WO3 (P21/c), Ce on W's site; r²SCAN with HSE06 band edges (remark: not checked against measurements); zero phonon line (hole capture at charge -1) 1.79 eV
ordered inverse spinel Zn2SnO4 (P4_122, No. 91), substitutional tungsten impurity at the zinc site (W_Zn), site 4a, first coordination shell 6 × O, average site–O distance 2.13 Å; r²SCAN with HSE06 band edges (remark: a lower state may be missing; an unsure finite-size correction); zero phonon line (electron capture at charge +4) 1.95 eV; relaxation energy (electron capture at charge +4) 0.80 eV; mean phonon energy (electron capture at charge +4) 68 meV; lower bound on the Huang Rhys factor (electron capture at charge +4) 11.7; classical barrier to nonradiative capture (electron capture at charge +4) 0.42 eV; emission width at 300 K (electron capture at charge +4) 0.59 eV
dysprosium oxide Dy2O3 (Ia-3, No. 206), iron interstitial (Fe_i); r²SCAN with HSE06 band edges (remark: a lower state may be missing); zero phonon line (hole capture at charge +1) 2.86 eV; relaxation energy (hole capture at charge +1) 0.93 eV; mean phonon energy (hole capture at charge +1) 50 meV; lower bound on the Huang Rhys factor (hole capture at charge +1) 18.5; classical barrier to nonradiative capture (hole capture at charge +1) 1.00 eV; emission width at 300 K (hole capture at charge +1) 0.59 eV
ordered In0.25Al0.75As (P-43m, No. 215), substitutional strontium impurity at the aluminum site (Sr_Al), atomically ordered alloy; r²SCAN with HSE06 band edges + a polaron self-interaction correction (remark: this method missed its lab check on levels); zero phonon line (electron capture at charge 0) 1.54 eV; relaxation energy (electron capture at charge 0) 0.23 eV; mean phonon energy (electron capture at charge 0) 27 meV; classical barrier to nonradiative capture (electron capture at charge 0) 1.88 eV; emission width at 300 K (electron capture at charge 0) 0.27 eV
ordered AlSb0.125As0.875 (F-43m, No. 216), substitutional phosphorus impurity at the aluminum site (P_Al), ordered-alloy host, Wyckoff position 16e, coordinated by 3 As and 1 Sb (mean bond length 2.49 Å); DD-RSH-CAM; zero phonon line (electron capture at charge +2) 1.03 eV; relaxation energy (electron capture at charge +2) 0.22 eV; mean phonon energy (electron capture at charge +2) 31 meV; lower bound on the Huang Rhys factor (electron capture at charge +2) 7.1; classical barrier to nonradiative capture (electron capture at charge +2) 0.75 eV; emission peak if radiative (electron capture at charge +2) 0.81 eV
Al7BN8 (Cm, No. 8), substitutional strontium impurity at the boron site (Sr_B), atomically ordered alloy; hybrid DFT (HSE06) (remark: a charge may not be stable; not checked against measurements); zero phonon line (electron capture at charge 0) 4.41 eV; relaxation energy (electron capture at charge 0) 0.79 eV; mean phonon energy (electron capture at charge 0) 81 meV; lower bound on the Huang Rhys factor (electron capture at charge 0) 9.8; classical barrier to nonradiative capture (electron capture at charge 0) 4.13 eV; emission peak if radiative (electron capture at charge 0) 3.62 eV
ordered Mg0.5Zn0.5O (Pmc2_1, No. 26), substitutional beryllium impurity at the zinc site (Be_Zn), atomically ordered alloy; DD-RSH-CAM; zero phonon line (electron capture at charge +1) 3.91 eV; relaxation energy (electron capture at charge +1) 1.58 eV; mean phonon energy (electron capture at charge +1) 49 meV; lower bound on the Huang Rhys factor (electron capture at charge +1) 32.2; classical barrier to nonradiative capture (electron capture at charge +1) 0.87 eV; emission peak if radiative (electron capture at charge +1) 2.34 eV
ordered In0.25Al0.75P (P-43m, No. 215), substitutional strontium impurity at the aluminum site (Sr_Al), atomically ordered alloy; hybrid DFT (HSE06) (remark: not checked against measurements); zero phonon line (electron capture at charge 0) 1.76 eV; relaxation energy (electron capture at charge 0) 0.26 eV; mean phonon energy (electron capture at charge 0) 33 meV; lower bound on the Huang Rhys factor (electron capture at charge 0) 7.8; classical barrier to nonradiative capture (electron capture at charge 0) 2.18 eV; emission peak if radiative (electron capture at charge 0) 1.50 eV
rhombohedral BaTiO3 (R3m), interstitial Ru; DD-RSH-CAM (remark: a lower state may be missing; this method missed its lab check on levels); zero phonon line (hole capture at charge +2) 2.70 eV; relaxation energy (hole capture at charge +2) 1.19 eV; mean phonon energy (hole capture at charge +2) 62 meV; lower bound on the Huang Rhys factor (hole capture at charge +2) 19.2; classical barrier to nonradiative capture (hole capture at charge +2) 0.48 eV; emission peak if radiative (hole capture at charge +2) 1.51 eV
ferroelectric orthorhombic HfO2, iron interstitial (Fe_i); r²SCAN with HSE06 band edges (remark: a lower state may be missing); zero phonon line (electron capture at charge +3) 3.91 eV; relaxation energy (electron capture at charge +3) 0.90 eV; mean phonon energy (electron capture at charge +3) 68 meV; lower bound on the Huang Rhys factor (electron capture at charge +3) 13.2; classical barrier to nonradiative capture (electron capture at charge +3) 2.53 eV; emission width at 300 K (electron capture at charge +3) 0.63 eV
ordered Mg0.5Zn0.5Se (P-4m2, No. 115), nitrogen interstitial (N_i), atomically ordered alloy; DD-RSH-CAM (remark: a lower state may be missing; this method missed its lab check on levels); zero phonon line (hole capture at charge -1) 2.18 eV; relaxation energy (hole capture at charge -1) 0.94 eV; mean phonon energy (hole capture at charge -1) 40 meV; classical barrier to nonradiative capture (hole capture at charge -1) 0.41 eV; emission peak if radiative (hole capture at charge -1) 1.24 eV; emission width at 300 K (hole capture at charge -1) 0.57 eV
zinc-blende CdS, iron interstitial (Fe_i); hybrid DFT (HSE06) (remark: a lower state may be missing; this method missed its lab check on levels); zero phonon line (hole capture at charge +1) 1.79 eV; relaxation energy (hole capture at charge +1) 1.00 eV; mean phonon energy (hole capture at charge +1) 20 meV; lower bound on the Huang Rhys factor (hole capture at charge +1) 49.5; classical barrier to nonradiative capture (hole capture at charge +1) 0.16 eV; emission peak if radiative (hole capture at charge +1) 0.79 eV
ordered ZnSe0.25S0.75 (P-43m, No. 215), nickel interstitial (Ni_i), atomically ordered alloy; r²SCAN with HSE06 band edges (remark: a lower state may be missing); zero phonon line (hole capture at charge 0) 1.54 eV; relaxation energy (hole capture at charge 0) 0.36 eV; mean phonon energy (hole capture at charge 0) 28 meV; lower bound on the Huang Rhys factor (hole capture at charge 0) 13.0; classical barrier to nonradiative capture (hole capture at charge 0) 0.97 eV; emission width at 300 K (hole capture at charge 0) 0.33 eV
ordered Ga0.875Al0.125As (F-43m, No. 216), molybdenum interstitial (Mo_i), atomically ordered alloy; r²SCAN with HSE06 band edges (remark: a lower state may be missing); zero phonon line (hole capture at charge 0) 0.78 eV
1T-HfS2 (P-3m1, No. 164), substitutional cobalt impurity at the hafnium site (Co_Hf); r²SCAN+rVV10 with HSE06 band edges (remark: this method missed its lab check on levels); zero phonon line (electron capture at charge 0) 1.52 eV; relaxation energy (electron capture at charge 0) 0.30 eV; mean phonon energy (electron capture at charge 0) 29 meV; lower bound on the Huang Rhys factor (electron capture at charge 0) 10.3; classical barrier to nonradiative capture (electron capture at charge 0) 1.23 eV; emission width at 300 K (electron capture at charge 0) 0.31 eV
ordered Mg0.125Zn0.875Se (F-43m, No. 216), substitutional lead impurity at the magnesium site (Pb_Mg), atomically ordered alloy; hybrid DFT (HSE06); zero phonon line (electron capture at charge +1) 1.33 eV; relaxation energy (electron capture at charge +1) 0.32 eV; mean phonon energy (electron capture at charge +1) 24 meV; lower bound on the Huang Rhys factor (electron capture at charge +1) 13.3; classical barrier to nonradiative capture (electron capture at charge +1) 0.81 eV; emission peak if radiative (electron capture at charge +1) 1.01 eV
ordered AlSb0.5As0.5 (P-4m2, No. 115), boron interstitial (B_i), atomically ordered alloy; r²SCAN+rVV10 with HSE06 band edges (remark: a lower state may be missing); zero phonon line (electron capture at charge +1) 0.89 eV
α-beryllium monoxide, Be-site Ag; r²SCAN with HSE06 band edges (remark: this method missed its lab check on levels); zero phonon line (electron capture at charge 0) 6.41 eV; relaxation energy (electron capture at charge 0) 1.08 eV; mean phonon energy (electron capture at charge 0) 97 meV; lower bound on the Huang Rhys factor (electron capture at charge 0) 11.2; classical barrier to nonradiative capture (electron capture at charge 0) 6.54 eV; emission width at 300 K (electron capture at charge 0) 0.78 eV
yttrium aluminum nitride YAl3N4 (Cm, No. 8), substitutional cadmium impurity at the yttrium site (Cd_Y), atomically ordered alloy; r²SCAN with HSE06 band edges (remark: this method missed its lab check on levels); zero phonon line (electron capture at charge 0) 2.49 eV; relaxation energy (electron capture at charge 0) 0.52 eV; mean phonon energy (electron capture at charge 0) 70 meV; lower bound on the Huang Rhys factor (electron capture at charge 0) 7.4; classical barrier to nonradiative capture (electron capture at charge 0) 1.87 eV; emission width at 300 K (electron capture at charge 0) 0.48 eV
Ga3AlP4 (P-43m), interstitial Pt, an ordered alloy; hybrid DFT (HSE06) (remark: a lower state may be missing; this method missed its lab check on levels); zero phonon line (electron capture at charge +1) 1.80 eV; relaxation energy (electron capture at charge +1) 0.28 eV; mean phonon energy (electron capture at charge +1) 28 meV; lower bound on the Huang Rhys factor (electron capture at charge +1) 10.0; classical barrier to nonradiative capture (electron capture at charge +1) 2.04 eV; emission peak if radiative (electron capture at charge +1) 1.52 eV
zinc-blende AlSb, gold interstitial (Au_i); DD-RSH-CAM (remark: a lower state may be missing; a charge may not be stable; this method missed its lab check on levels); zero phonon line (hole capture at charge 0) 1.03 eV; relaxation energy (hole capture at charge 0) 0.15 eV; mean phonon energy (hole capture at charge 0) 31 meV; classical barrier to nonradiative capture (hole capture at charge 0) 1.31 eV; emission peak if radiative (hole capture at charge 0) 0.88 eV; emission width at 300 K (hole capture at charge 0) 0.22 eV
monoclinic As2Se3 (P2_1/c, No. 14), substitutional platinum impurity at the arsenic site (Pt_As), 4e site, 3-fold Se coordination, ⟨d⟩ = 2.42 Å; DD-RSH-CAM; zero phonon line (hole capture at charge -1) 1.28 eV; relaxation energy (hole capture at charge -1) 0.52 eV; mean phonon energy (hole capture at charge -1) 11 meV; lower bound on the Huang Rhys factor (hole capture at charge -1) 48.8; classical barrier to nonradiative capture (hole capture at charge -1) 0.28 eV; emission peak if radiative (hole capture at charge -1) 0.76 eV
B-Nb2O5 (C2/c, No. 15), substitutional vanadium impurity at the niobium site; r²SCAN with HSE06 band edges (remark: this method missed its lab check on levels); zero phonon line (hole capture at charge -1) 2.91 eV; relaxation energy (hole capture at charge -1) 0.79 eV; mean phonon energy (hole capture at charge -1) 82 meV; lower bound on the Huang Rhys factor (hole capture at charge -1) 9.6; classical barrier to nonradiative capture (hole capture at charge -1) 1.42 eV; emission width at 300 K (hole capture at charge -1) 0.63 eV
HfZrO4 (P21), interstitial Fe, an ordered alloy; r²SCAN with HSE06 band edges (remark: a lower state may be missing); zero phonon line (electron capture at charge +3) 3.50 eV; relaxation energy (electron capture at charge +3) 0.84 eV; mean phonon energy (electron capture at charge +3) 70 meV; lower bound on the Huang Rhys factor (electron capture at charge +3) 12.1; classical barrier to nonradiative capture (electron capture at charge +3) 2.09 eV; emission width at 300 K (electron capture at charge +3) 0.61 eV
Si2CN4 (Aea2, No. 41), substitutional scandium impurity at the silicon site (Sc_Si); DD-RSH-CAM (remark: this method missed its lab check on levels); zero phonon line (electron capture at charge 0) 5.88 eV; relaxation energy (electron capture at charge 0) 0.73 eV; mean phonon energy (electron capture at charge 0) 87 meV; lower bound on the Huang Rhys factor (electron capture at charge 0) 8.4; classical barrier to nonradiative capture (electron capture at charge 0) 9.16 eV; emission peak if radiative (electron capture at charge 0) 5.15 eV
MgAl2O4 spinel, substitutional cadmium impurity at the aluminum site (Cd_Al); DD-RSH-CAM (remark: a lower state may be missing; this method missed its lab check on levels); zero phonon line (electron capture at charge 0) 6.70 eV; relaxation energy (electron capture at charge 0) 1.01 eV; mean phonon energy (electron capture at charge 0) 80 meV; lower bound on the Huang Rhys factor (electron capture at charge 0) 12.6; classical barrier to nonradiative capture (electron capture at charge 0) 8.02 eV; emission peak if radiative (electron capture at charge 0) 5.69 eV
stibnite (Sb2S3), aluminum interstitial (Al_i); r²SCAN+rVV10 with HSE06 band edges (remark: a lower state may be missing); zero phonon line (electron capture at charge +2) 1.03 eV; relaxation energy (electron capture at charge +2) 0.84 eV
cubic BAs (F-43m, No. 216), substitutional iridium impurity at the boron site (Ir_B); hybrid DFT (HSE06); zero phonon line (electron capture at charge +1) 1.14 eV
ordered Mg0.25Zn0.75Se (P-43m, No. 215), substitutional tungsten impurity at the magnesium site (W_Mg), atomically ordered alloy; hybrid DFT (HSE06); zero phonon line (hole capture at charge +1) 1.40 eV; relaxation energy (hole capture at charge +1) 0.47 eV; mean phonon energy (hole capture at charge +1) 22 meV; lower bound on the Huang Rhys factor (hole capture at charge +1) 21.5; classical barrier to nonradiative capture (hole capture at charge +1) 0.47 eV; emission peak if radiative (hole capture at charge +1) 0.94 eV
wurtzite CdSe (P6_3mc, No. 186), platinum interstitial (Pt_i); hybrid DFT (HSE06) (remark: a lower state may be missing; a charge may not be stable; this method missed its lab check on levels); zero phonon line (electron capture at charge +1) 1.01 eV; relaxation energy (electron capture at charge +1) 0.55 eV; emission peak if radiative (electron capture at charge +1) 0.46 eV; emission width at 300 K (electron capture at charge +1) 0.40 eV
ordered Mg0.75Cd0.25Te (P-43m, No. 215), substitutional phosphorus impurity at the cadmium site (P_Cd), atomically ordered alloy; hybrid DFT (HSE06) (remark: a charge may not be stable); zero phonon line (hole capture at charge 0) 1.51 eV; relaxation energy (hole capture at charge 0) 0.85 eV; mean phonon energy (hole capture at charge 0) 23 meV; lower bound on the Huang Rhys factor (hole capture at charge 0) 36.8; classical barrier to nonradiative capture (hole capture at charge 0) 0.13 eV; emission peak if radiative (hole capture at charge 0) 0.66 eV
Ge4Se3S (P-1), interstitial Co, an ordered alloy; r²SCAN+rVV10 with HSE06 band edges (remark: a lower state may be missing; a charge may not be stable); zero phonon line (hole capture at charge 0) 0.74 eV; relaxation energy (hole capture at charge 0) 0.42 eV; classical barrier to nonradiative capture (hole capture at charge 0) 0.06 eV